Crystal	Symmetry	System	Theory	Remark	Result
V3Cr5	Im-3m, no. 229	-	HSE06	doubtful: it includes the strain energy of another functional's geometry	formation energy 0.56 eV/atom
CoAg3Au2Sn8	Pm, no. 6	-	PET-OMat-S (machine-learned potential)	without LO-TO splitting	highest zone-center phonon 188 cm-1
PtCu3Al4	P4/mmm, no. 123	-	MACE-MPA-0 (machine-learned potential)	-	volume 13.6 Å³/atom
Na2PbI4	Cmmm, no. 65	-	GGA-PBEsol	-	volume 37.6 Å³/atom
Pd10InHgSe2	I4/mmm, no. 139	under biaxial strain of -2% in the (001) plane	r²SCAN	-	volume 16.4 Å³/atom
TiWAl10	P312, no. 149	+1.5% (0001) biaxial strain, out-of-plane dimension fixed	HSE06	-	calculated band gap 0.00 eV
CaMg2BN3	I4/mmm, no. 139	-	vdW-DF2	-	electron effective mass 0.28 m_e
ZnAl4As4S	R3m	-	GGA-PBEsol	-	electron effective mass 0.16 m_e